Q: What does r2SCAN+rVV10 give for Ho₂Ni₂In in #65?
A: The bulk modulus is 91 GPa.

Task: estimate the r²SCAN result for Y₅Si₄ in #92.
Answer: bulk modulus 77 GPa